First-principles data

Formula; Space group; Theory; L* value; a* value; CIELAB b*; CIELAB chroma C*
La2Pd3GaAs4; P-4m2; DFT-r2SCAN; 76; -2; 2; 3
BaPtSi3; I4mm; DFT-r2SCAN; 72; 6; -2; 7
MgAgBi; R3m; r²SCAN+rVV10; 79; 2; 0.00; 2
Ta4WC5; R-3m; DFT-r2SCAN; 83; -2; 23; 23
Ba2AgGaN; P2_1/m; r²SCAN+rVV10; 61; 9; -3; 10
TiFe4Au; F-43m; DFT-r2SCAN; 81; 0.00; 4; 4
TiCo4In; F-43m; DFT-r2SCAN; 81; 2; 2; 2
Ba2MgIn3Sn4; P-4m2; DFT-r2SCAN; 81; -1; -2; 3
Mg6Ga5; C2/m; DFT-r2SCAN; 91; -1; -1; 1
WRuIr2; Ama2; DFT-r2SCAN; 82; -1; -2; 2
SrPd2AsH; Cmcm; DFT-r2SCAN; 64; 3; -1; 3
YRu3B2; P6/mmm; DFT-r2SCAN; 73; 11; 1; 11
Sc6CoSb2; P-62m; DFT-r2SCAN; 71; 3; 3; 4
ZrNi4Ga; F-43m; DFT-r2SCAN; 77; 2; -3; 4
HfTi5C5; C2/m; DFT-r2SCAN; 73; 3; 2; 4
MgCoSn3; C2/m; DFT-r2SCAN; 82; 0.00; -2; 2
Sc3Mg2Pd4; P-3m1; DFT-r2SCAN; 73; 5; 5; 6
RuSi; C2/m; DFT-r2SCAN; 72; -2; -5; 5
Sc4GaCBi; Cmcm; DFT-r2SCAN; 71; 3; -3; 4
La2NiAl10; I4/mmm; DFT-r2SCAN; 82; 0.00; 3; 3
BaAuZn2; Cmcm; DFT-r2SCAN; 80; 1; 4; 5
Ba3Ni7Al2; R-3m; DFT-r2SCAN; 77; 3; 3; 4
Nb3Ir4Ga; P4/mmm; DFT-r2SCAN; 80; -3; -1; 3
YNi2As2; P4/nmm; DFT-r2SCAN; 76; -3; 1; 3
Mn2NiPtN; P4/mmm; DFT-r2SCAN; 77; -1; 1; 1
Ba2InAl; Amm2; DFT-r2SCAN; 72; 1; 1; 2
BaScAs; P4/nmm; r²SCAN+rVV10; 58; -1; 2; 2
HfZr2Co2; P4/mbm; DFT-r2SCAN; 81; 0.00; 1; 1
TiNb6Au; Amm2; DFT-r2SCAN; 83; 0.00; 7; 7
LaInGe; Cmcm; DFT-r2SCAN; 76; 0.00; -2; 2
Hg2TeI; Ima2; r²SCAN+rVV10; 63; 2; -4; 4
MgCoIn; Pmmm; DFT-r2SCAN; 80; -2; 4; 4